Simulation summary

We ran r2SCAN+rVV10 with HSE06 band edges on a vertical WTeSe/PtTeSe heterostructure of monolayers and found that its conduction band offset ΔEc (positive if lower in PtTeSe) is 0.542 eV.
When PtSe2 on GeSe is calculated with r2SCAN+rVV10 with HSE06 band edges, the conduction band offset ΔEc (positive if lower in GeSe) is -0.777 eV.